First-principles data

- yttrium lutetium titanium oxide YLuTi2O6 (P-3m1): GGA-PBEsol magnetic moment per atom 0.0 Bohr magnetons per atom
- LiZrCoPb (P42/mmc): r2SCAN+rVV10 magnetic moment per atom 0.1 Bohr magnetons per atom